Simulation summary

Formula & Symmetry & Functional & Remark & ΔE$_f$ [eV per atom] \\
\hline
Co$_3$Fe$_2$Ni$_2$Pt & Pmmm & DFT-LDA & doubtful: it includes the strain energy of another functional's geometry & -0.05 \\
ordered BiSc$_2$In$_{0.5}$Ga$_{0.5}$N$_4$ & Cmmm & SevenNet-0 (machine-learned potential) & - & -0.65 \\
manganese metagermanate & R3c & RPBE & doubtful: it includes the strain energy of another functional's geometry & -1.33 \\
ordered Cd$_{0.5}$Zn$_{0.5}$Cl$_2$ & I$\bar{4}$ & PET-MAD-S 1.6 (machine-learned potential) & - & -1.34 \\